Crystal & Symmetry & Method & Isochoric specific heat at 298 K [J/(g K)] \\
\hline
tetragonal lanthanum vanadium oxide (LaVO$_{4}$) & P4/nbm, #125 & r2SCAN & 0.446 \\
monoclinic Pb$_{2}$(C$_{2}$O$_{4}$)Cl$_{2}$ & C2/m, #12 & r2SCAN & 0.318 \\
monoclinic thallium mercury palladium chloride (Tl$_{2}$Hg$_{2}$PdCl$_{8}$) & C2/m, #12 & r2SCAN+rVV10 & 0.257 \\
monoclinic Na$_{4}$B$_{2}$O$_{5}$ & C2/c, #15 & r2SCAN & 0.996 \\
downeyite (SeO$_{2}$) & - & r2SCAN+rVV10 & 0.507 \\
orthorhombic barium lanthanum selenide (BaLa$_{2}$Se$_{4}$) & Pnma, #62 & r2SCAN+rVV10 & 0.232 \\
orthorhombic Lu$_{2}$GeO$_{5}$ & Pnma, #62 & r2SCAN & 0.303 \\
orthorhombic strontium iron oxide (Sr$_{2}$Fe$_{2}$O$_{5}$) & Ima2, #46 & r2SCAN+U & 0.500 \\
rhombohedral Ba$_{2}$MgC$_{6}$O$_{6}$N$_{6}$ & R-3, #148 & r2SCAN & 0.518 \\
CaPdPt2O6 & Cmmm & r2SCAN & 0.289 \\
tetragonal silver manganese tin sulfide (Ag$_{2}$MnSnS$_{4}$) & I-4, #82 & r2SCAN & 0.356 \\
monoclinic FeCH$_{3}$PO$_{3}$·H$_{2}$O & P2$_{1}$, #4 & r2SCAN+rVV10 & 0.922 \\
In5As3S3 & Pmm2 & r2SCAN+rVV10 & 0.287 \\
cristobalite-like BPO$_{4}$ & - & r2SCAN & 0.727 \\
monoclinic barium silver scandium selenide (BaAgScSe$_{3}$) & P2$_{1}$/m, #11 & r2SCAN+rVV10 & 0.274 \\
orthorhombic yttrium copper indium sulfide (Y$_{2}$CuInS$_{4}$) & Cmcm, #63 & r2SCAN & 0.385 \\
monoclinic strontium titanium oxide (Sr$_{2}$TiO$_{4}$) & P2$_{1}$/c, #14 & r2SCAN & 0.489 \\
monoclinic Na$_{2}$VOF$_{4}$ & C2/c, #15 & r2SCAN+U & 0.879 \\
α-Al2O3 & R-3c & r2SCAN & 0.768 \\
tetragonal sodium silver fluoride (NaAgF$_{4}$) & I4/mcm, #140 & r2SCAN & 0.619 \\
tetragonal BaNbO$_{2}$N & P4mm, #99 & r2SCAN & 0.361 \\
PdTe2O5 & C2/c & r2SCAN+rVV10 & 0.356 \\
triclinic ZnAl$_{2}$TeSe$_{3}$ & P1, #1 & r2SCAN+rVV10 & 0.331 \\
Sr3YIrO6 & R-3c & r2SCAN & 0.357 \\
Nd3MnAlS7 & P63 & r2SCAN & 0.368 \\
triclinic MnGa$_{2}$Te$_{3}$S & P1, #1 & r2SCAN+rVV10 & 0.271 \\
rhombohedral aluminum nitride (AlN) & R3m, #160 & r2SCAN & 0.724 \\
orthorhombic BeSiAsP & I2$_{1}$2$_{1}$2$_{1}$, #24 & r2SCAN & 0.546 \\
monoclinic zinc beryllium selenide (ZnBe$_{2}$Se$_{3}$) & Cc, #9 & r2SCAN & 0.397 \\
rhombohedral potassium cadmium arsenide (K$_{4}$CdAs$_{2}$) & R-3m, #166 & r2SCAN+rVV10 & 0.407 \\
trigonal LaCoSeO$_{6}$ & P312, #149 & r2SCAN+U & 0.428 \\
tetragonal ordered Mg$_{0.5}$Cd$_{0.5}$SnAs$_{2}$ & I-4, #82 & r2SCAN+rVV10 & 0.279 \\